Calculated properties

1. Al(CH₃)₃F adsorbate on Mo(321): rev-vdW-DF2 (remark: a bond is so stretched that an adsorbate may be little more than its pieces) net charge of the adsorbed species by Bader analysis -0.72 e, work function change upon adsorption at one adsorbate per 1.11 nm² -0.12 eV, highest adsorbate normal-mode frequency (harmonic approximation) 3010 1/cm
2. SiF3 adsorbed on Si/Ti-terminated Ti5Si3(0001): rev-vdW-DF2 (remark: the program warned about an electronic state) net charge of the adsorbed species by Bader analysis -0.84 e, work function change upon adsorption at one adsorbate per 1.44 nm² 0.32 eV, highest adsorbate normal-mode frequency (harmonic approximation) 847 1/cm
3. SiN(CH3)2 adsorbed on Si-terminated tetragonal WSi2(112): rev-vdW-DF2 net charge of the adsorbed species by Bader analysis -0.33 e, work function change upon adsorption at one adsorbate per 1.24 nm² -0.63 eV, highest adsorbate normal-mode frequency (harmonic approximation) 3018 1/cm
4. trisilylamine adsorbed on fluorinated wurtzite ZnO(10-10), with 11.9 F per nm², not dissociated, surface concentration 0.75E14 cm-2: r2SCAN+rVV10 (remark: the surface is metastable, as it has a lower form; a bond of the surface opens) net charge of the adsorbed species by Bader partitioning 0.17 e, vacuum energy level shift on adsorption -1.11 eV